r²SCAN + T-matrix and Boltzmann transport gives substitutional In on the Si site in 4H-silicon carbide in P63mc, No. 186 (4H structure, h site of the Si sublattice, defect charge -1, scattering by free carriers omitted, mean over directions) (remark: this method missed its lab check on dopants that give free carriers; the defect's scattering is probably a little low) a concentration of defects at which the phonon thermal conductivity at 300 K falls by 10% of 1.3e+18 cm^-3 and a concentration of defects at which the phonon thermal conductivity at 300 K falls by 50% of 4.8e+19 cm^-3.